First-principles data

At the rev-vdW-DF2 level, trigonal Y2GeBr2 in #164 shows a formation energy of -1.67 eV per atom.
At the rev-vdW-DF2 level, orthorhombic SbN2F5 in #71 shows a calculated band-gap energy of 3.80 eV.
At the SCAN+rVV10 level, orthorhombic Ga4AlAsP4 in #44 ([100]–[010] shear strain: +4.5%) shows an effective mass of electrons of 0.34 mₑ.
At the rev-vdW-DF2 level, trigonal InSc2AlO5 in #156 shows an average volume per atom of 13.2 Å3/atom.